Computed values

When cubic SnSO (space group P2_13, No. 198) is calculated with vdW-DF3-opt1, the mixing enthalpy with respect to Pa-3 SnO2 and Pa-3 SnS2 is 73.85 meV/atom.